Compound; Space group; System; Method; Remark; Result
Ag3ZnIn3; P63/mmc; Ga substituting for Zn, 1 in 4; MS0; -; N(E) within ~0.4 eV of EF 0.323 states/eV per atom
PtCuAl₆; Pmmm, No. 47; Cd_Al (site 1 of 3), 1-in-24 replacement; PBEsol; -; N(E) within ~0.4 eV of EF 0.377 states/eV per atom
BaRh₄Si₄; I4/m, No. 87; -; r²SCAN+SOC; -; N(E) within ~0.4 eV of EF 0.324 states/eV per atom
TiMoNi₄Si₉; Cm, No. 8; -; PBEsol; -; N(E) within ~0.4 eV of EF 0.412 states/eV per atom
SrNi₃Al₂; P6/mmm, No. 191; Zn_Al, 1-in-12 replacement; PBEsol; -; N(E) within ~0.4 eV of EF 0.455 states/eV per atom
Hf₂BN; Cmcm, No. 63; -; r²SCAN; -; N(E) within ~0.4 eV of EF 0.284 states/eV per atom
Hf2Ni9Sn; P4/mmm; neutral Ni vacancy (site 1 of 4), 48-atom cell; BEEF-vdW; -; N(E) within ~0.4 eV of EF 0.346 states/eV per atom
NpH2; Fm-3m; Ti substituting for Np, 1 in 8; r²SCAN; "not the ground state; doubtful: the cells may be in different spin or electronic states, so their differences needn't come from the stated change"; "N(E) within ~0.4 eV of EF 0.370 states/eV per atom; spin polarisation in the vicinity of the Fermi level 23.26 %; total magnetization of the cell 29.4 μ_B; largest atomic spin magnetic moment 3.297 μ_B"
Ca₂Rh₃P; R3̄m, No. 166; Pd_Rh, 1-in-12 replacement; SCAN+rVV10; -; N(E) within ~0.4 eV of EF 0.449 states/eV per atom
Ca₂PtPdSn₄; Amm2, No. 38; -; PBEsol; -; N(E) within ~0.4 eV of EF 0.348 states/eV per atom
Ti₃MoRu₂; P4/mmm, No. 123; Fe_Ru, 1-in-8 replacement; HSE06; -; N(E) within ~0.4 eV of EF 0.541 states/eV per atom
Ti5Ge2Si; Fmmm; -; LDA; -; N(E) within ~0.4 eV of EF 1.087 states/eV per atom
A15 Cr3Pt; Pm-3n; Sn substituting for Pt, 1 in 8; vdW-DF2; -; N(E) within ~0.4 eV of EF 1.307 states/eV per atom
In6HgTe4; P-1; -; PBEsol; -; "N(E) within ~0.4 eV of EF 0.356 states/eV per atom; modulus of rigidity (Hill average) 12.03 GPa; aggregate Young's modulus Y (VRH) 32.47 GPa; Poisson's ratio (Hill) 0.349; aggregate compressional wave velocity VP 2.709 km/s; transverse elastic wave velocity in the polycrystal 1.304 km/s"
CaMg₄Pd₂; P4₂/mnm, No. 136; -; r²SCAN; -; N(E) within ~0.4 eV of EF 0.401 states/eV per atom
VFeCoGa; F-43m; Ge substituting for Ga, 25% Ge; LDA; -; "N(E) within ~0.4 eV of EF 0.996 states/eV per atom; spin polarisation in the vicinity of the Fermi level 35.41 %; total magnetization of the cell 4.971 μ_B; largest atomic spin magnetic moment 0.657 μ_B"
NbAu₂; P6/mmm, No. 191; Na_Nb, 1-in-9 replacement; r²SCAN+SOC; -; N(E) within ~0.4 eV of EF 0.380 states/eV per atom
Ti3NbN; R-3m; V substituting for Nb, 1 in 7; r²SCAN+SOC; -; N(E) within ~0.4 eV of EF 0.630 states/eV per atom
Ba2Pd5B4; C2/m; Cl substituting for B (9-fold site), 1 in 12; HSE06; -; N(E) within ~0.4 eV of EF 0.187 states/eV per atom
Hf₆MoAl; C2/m, No. 12; Hf_Al⁰, 32 atoms per supercell; PBEsol; -; N(E) within ~0.4 eV of EF 1.082 states/eV per atom
C15 LaRh₂; -; Au_Rh, 1-in-16 replacement; HSE06; doubtful: the average over energy may be far from the value at the Fermi level itself, and can even change the other way; N(E) within ~0.4 eV of EF 0.429 states/eV per atom
ReMoB₄; Cm, No. 8; -; PBEsol; -; N(E) within ~0.4 eV of EF 0.247 states/eV per atom
LaPd₄Se₂; P4₂/mnm, No. 136; Cl_Se, 1-in-8 replacement; r²SCAN; -; N(E) within ~0.4 eV of EF 0.372 states/eV per atom
Nb₃Ru₇Ir₂; P4̄m2, No. 115; V_Ru⁰ (site 4 of 4), 48 atoms per supercell; HSE12s; -; N(E) within ~0.4 eV of EF 0.790 states/eV per atom
ZnAl5S8; F-43m; Se substituting for S (next to 3 Al and 1 Zn), 1 in 32; HSE06; doubtful; N(E) within ~0.4 eV of EF 0.144 states/eV per atom
Mg₃ScPt₁₂; P4/mmm, No. 123; Mg_Pt⁰ (site 5 of 5), 32 atoms per supercell; optB88-vdW; -; N(E) within ~0.4 eV of EF 0.688 states/eV per atom
Hf₂WTiC₄; R3m, No. 160; -; BLYP; -; N(E) within ~0.4 eV of EF 0.262 states/eV per atom
WPt₃; Pmmn, No. 59; V_W⁰, 32 atoms per supercell; PBEsol; -; N(E) within ~0.4 eV of EF 0.674 states/eV per atom
MnFe₆Ge; P6̄m2, No. 187; Al_Fe (site 2 of 2), 1-in-18 replacement; HSE06; doubtful: the cell isn't fully relaxed; "N(E) within ~0.4 eV of EF 0.337 states/eV per atom; spin polarisation in the vicinity of the Fermi level -35.06 %; total magnetization of the cell 62.15 μ_B; largest atomic spin magnetic moment 4.068 μ_B"
Au₂Cu₂SnSb; I4mm, No. 107; Sn_Sb⁰, 30 atoms per supercell; LDA; -; N(E) within ~0.4 eV of EF 0.329 states/eV per atom
LaRhP; I4₁md, No. 109; -; r²SCAN+SOC; -; N(E) within ~0.4 eV of EF 0.545 states/eV per atom
Ca₂AgCu₄Ga₃; C222, No. 21; -; HSE06; -; N(E) within ~0.4 eV of EF 0.364 states/eV per atom